At the PBEsol+D3(BJ) level, Sr₄Mg₂Bi₃P (Cm, no. 8) (remark: doubtful: it includes the strain energy of another functional's geometry) shows an energy of mixing from Sr2MgBi2 and Sr2MgP2 in the Cmc21 structure of 19.61 meV/atom.